Calculated properties

Na2Ti3O7 (disodium trititanate) (No. 11)
functional: HSE06
calculated bandgap energy: 4.83 eV
lab value: optical gap 3.7 eV (pristine, undoped, UV-vis diffuse reflectance)